Calculated properties

- La3Ru3Al [Cmcm]: r2SCAN average QTAIM charge of La 1.21 e, average QTAIM charge of Ru -1.62 e, average QTAIM charge of Al 1.22 e
- tetragonal AuPt4Nb5 [P4/mmm, #123]: r2SCAN average QTAIM charge of Nb 1.10 e, average QTAIM charge of Pt -1.13 e, average QTAIM charge of Au -0.96 e
- Ba2Mg3Ag2 [C2/m]: r2SCAN average QTAIM charge of Ba 1.03 e, average QTAIM charge of Mg 0.81 e, average QTAIM charge of Ag -2.24 e
- orthorhombic Cu3NiLa3 [Imm2, #44]: r2SCAN average QTAIM charge of La 1.23 e, average QTAIM charge of Ni -0.87 e, average QTAIM charge of Cu -0.94 e
- monoclinic GaYCs2Br6 [P21/c, #14]: r²SCAN+rVV10 average QTAIM charge of Cs 0.87 e, average QTAIM charge of Y 2.08 e, average QTAIM charge of Ga 0.70 e, average QTAIM charge of Br -0.75 e
- orthorhombic Pb2Cs3I3Br4 [Immm, #71]: r²SCAN+rVV10 average QTAIM charge of Cs 0.87 e, average QTAIM charge of Pb 1.09 e, average QTAIM charge of I -0.64 e, average QTAIM charge of Br -0.72 e
- Ba5Cu2In [I4/mcm]: r2SCAN average QTAIM charge of Ba 0.93 e, average QTAIM charge of Cu -1.25 e, average QTAIM charge of In -2.15 e
- VMoNi [P4/nmm]: r2SCAN average QTAIM charge of V 0.92 e, average QTAIM charge of Mo -0.28 e, average QTAIM charge of Ni -0.64 e
- orthorhombic Ga4Ru3Ni [Pmmm, #47]: r2SCAN average QTAIM charge of Ni -0.24 e, average QTAIM charge of Ru -0.63 e, average QTAIM charge of Ga 0.53 e
- SeS [C2]: r²SCAN+rVV10 average QTAIM charge of Se 0.09 e, average QTAIM charge of S -0.09 e
- trigonal CrSrRbCl6 [P-31c, #163]: r²SCAN+U+rVV10 average QTAIM charge of Rb 0.88 e, average QTAIM charge of Sr 1.64 e, average QTAIM charge of Cr 1.68 e, average QTAIM charge of Cl -0.70 e
- monoclinic Y2NBr3 [C2/m, #12]: r²SCAN+rVV10 average QTAIM charge of Y 2.03 e, average QTAIM charge of N -1.86 e, average QTAIM charge of Br -0.73 e